{"formula": "baddeleyite (ZrO2)", "case": "Sn_Zr center, charge +1, spin 1/2, about C1 symmetry, nucleus: Zr with 7 O at 2.05 to 2.27 Å, 2.27 Å from the atom with the most spin", "xc": "r2SCAN on HSE06 geometries", "remark": "the isotropic part lacks core polarization; in a test radical the isotropic part was over 25% off the all-electron value", "axial ⁹¹Zr hyperfine coupling b (A∥ = a + 2b) [MHz]": 0.51}